crystal	case	theory	average Bader charge of Sr [e]	average Bader charge of Hf [e]	average Bader charge of Zr [e]	average Bader charge of O [e]
vacancy-compensated Sr-doped Pca2₁ Hf$_{0.5}$Zr$_{0.5}$O$_{2}$, Sr on 6.25% of cation sites and vacancies on 3.12% of O sites	clamped to the polar phase's (001) plane at +2% biaxial strain, in its own lowest orientation, one quasi-random Hf15Zr15Sr2O62 cell	r2SCAN+rVV10	1.60	2.72	2.68	-1.36